Computed values

1. Zr4As3P (No. 164): r2SCAN elastic tensor component C11 197 GPa, elastic tensor component C12 86.6 GPa, elastic tensor component C13 95.1 GPa, elastic tensor component C33 230 GPa, elastic tensor component C44 117 GPa, elastic tensor component C14 -3.0 GPa
2. OsInO4 (No. 14): r2SCAN energy offset ΔE to the next same-spin valence band 0.13 eV
3. NbPt3Ba2O12 (No. 5): HSE06 theoretical band gap in one spin channel 2.92 eV
4. Pd2RhCaB (No. 123): r2SCAN average QTAIM atomic volume of Ca 12.0 Å3, average QTAIM atomic volume of Rh 19.1 Å3, average QTAIM atomic volume of Pd 18.7 Å3, average QTAIM atomic volume of B 6.9 Å3
5. Os3MnLa5O16 (No. 2): HSE06 maximum absolute site-projected moment within Mn spheres 4.15 μB, maximum absolute site-projected moment within Os spheres 1.37 μB, maximum absolute site-projected moment within O spheres 0.15 μB
6. SnAuCa4N2 (No. 38): r2SCAN mean Bader charge on calcium atoms 1.39 e, mean Bader charge on gold atoms -1.05 e, mean Bader charge on tin atoms -0.52 e, mean Bader charge on nitrogen atoms -2.00 e
7. AuCs3F7 (No. 127): r2SCAN density ρ 5.26 g/cc
8. Sc6SbAs2S3 (No. 12): r2SCAN average volume per atom 19.9 A^3/atom
9. ZnCuP2O7 (No. 14): r²SCAN+U formation energy from the elements -2.10 eV atom⁻¹
10. Al3Co (No. 63): r2SCAN bulk modulus B 127 GPa
11. (NH4)2SrFe(CN)6 (P21/c): r²SCAN+rVV10 energy above the hull (EAH) 107 meV per atom, cohesion energy 4.84 eV atom⁻¹, density ρ 1.89 g/cc
12. CsZn4P3 (P4/mmm): r2SCAN elastic tensor component C11 113 GPa, elastic tensor component C12 16.7 GPa, elastic tensor component C13 20.8 GPa, elastic tensor component C33 62.3 GPa, elastic tensor component C44 22.6 GPa, elastic tensor component C66 25.3 GPa
13. Zn3Ag2Hf (No. 123): r2SCAN spectral width of the hyperbolic regime 0.00 eV, mean interband ε″ (800–2500 nm) 51
14. BiAgOF2 (No. 63): HSE06 theoretical bandgap energy 2.53 eV
15. Cu2ScSi3 (No. 12): r2SCAN average QTAIM atomic volume of Sc 11.4 Å3, average QTAIM atomic volume of Cu 14.5 Å3, average QTAIM atomic volume of Si 16.3 Å3
16. PtRh5Mg6 (No. 71): r2SCAN mean Bader charge on magnesium atoms 1.59 e, mean Bader charge on rhodium atoms -1.54 e, mean Bader charge on platinum atoms -1.87 e
17. Pu2MnSrN4 (No. 63): r²SCAN shifted to the HSE06 gap n(0) 3.47, high-frequency dielectric constant 12.1, n(589 nm) 3.53, Δn (long-wavelength limit) 0.640, optical birefringence at 589 nm 0.063, direct absorption onset at α = 1 μm⁻¹ 1.35 eV
18. Ba2O2F2 (No. 12): r2SCAN elastic tensor component C44 28.0 GPa, elastic tensor component C55 36.9 GPa, elastic tensor component C66 30.7 GPa, elastic tensor component C15 -5.7 GPa, elastic tensor component C25 3.9 GPa, elastic tensor component C35 3.5 GPa
19. La2AgAs (Cmcm): r²SCAN+rVV10 average QTAIM atomic volume of La 25.9 Å3, average QTAIM atomic volume of Ag 34.5 Å3, average QTAIM atomic volume of As 33.2 Å3
20. C4H3N3O (No. 33): HSE06 theoretical lowest direct bandgap 4.43 eV, theoretical band gap including spin-orbit coupling 4.42 eV
21. SnCuK2Cl5 (No. 36): r²SCAN+rVV10 electron occupation of the 3p subshell per potassium atom 6.0, VBM-referenced center of mass of the occupied K 3p partial DOS -13.65 eV, electron occupation of the 3d subshell per copper atom 9.8, VBM-referenced center of mass of the occupied Cu 3d partial DOS -0.96 eV, electron occupation of the 5s subshell per tin atom 1.9, VBM-referenced center of mass of the occupied Sn 5s partial DOS -5.82 eV
22. Sn2AgPdBa (No. 119): r2SCAN reflectivity at 450 nm 41 %, reflectivity at 550 nm 39 %, reflectivity at 633 nm 52 %, reflectivity at 650 nm 52 %
23. IrMnTiGe (No. 216): r2SCAN energy above the hull (EAH) 134 meV per atom, cohesion energy 5.23 eV atom⁻¹, density ρ 11.48 g/cc, formation energy with SOC -0.495 eV atom⁻¹
24. CsSbTeO6 (No. 149): r2SCAN formation energy from the elements -1.49 eV atom⁻¹